{"formula": "Cu₅Zn₂Al", "sg": "I4/mmm, No. 139", "xc": "DFT (PBEsol)", "heat of formation [eV per atom]": -0.15}